{"formula": "polar orthorhombic Hf0.5Zr0.5O2 (space group 29) with cation-site La at 6.25% and compensating O vacancies on 1.56% of the O sublattice", "case": "(001) layer under equibiaxial strain of -2%, one Hf15Zr15La2O63 special quasi-random cell, domain-wall-free switching with interchange of spacer and polar sublayers", "xc": "PBEsol", "remark": "the same calculation in r2SCAN+rVV10 missed its lab check; real films switch at far lower fields", "intrinsic coercive field from the maximum slope of the switching path, forward [MV/cm]": 10.6, "backward-switching intrinsic Ec, from the steepest gradient of the energy–polarization path [MV/cm]": 4.4}